First-principles data

Q: What does r2SCAN meta-GGA give for tetragonal Ca2LiGe3Al4 (space group P-4m2, tetragonal)?
A: The formation energy from the elements is -0.28 eV per atom.

Q: What does PET-OMAD-S (machine-learned potential) give for Ti2MoGe2Si4 (space group C222)?
A: The formation energy from the elements is -0.55 eV per atom.

Task: estimate the DFT-LDA result for cubic NpN2 (space group Fm-3m, cubic).
Answer: formation energy from the elements -1.21 eV per atom

Task: estimate the r2SCAN+D3(BJ) result for C10H10AuN2Te8 (space group P-1).
Answer: formation energy from the elements 0.21 eV per atom

Q: What does DFT (PBEsol) give for orthorhombic Zr4TiVN6 (space group Amm2, orthorhombic)?
A: The formation energy from the elements is -1.71 eV per atom.

Q: What does r2SCAN meta-GGA give for trigonal Hf4Si2CO (space group P-3m1, trigonal)?
A: The formation energy from the elements is -1.11 eV per atom.

Task: estimate the RPA@r2SCAN result for trigonal SrAg2Te2 (space group P-3m1, trigonal).
Answer: formation energy from the elements -0.85 eV per atom

Q: What does rev-vdW-DF2 give for PI5 (space group P4/nmm)?
A: The formation energy from the elements is -0.26 eV per atom.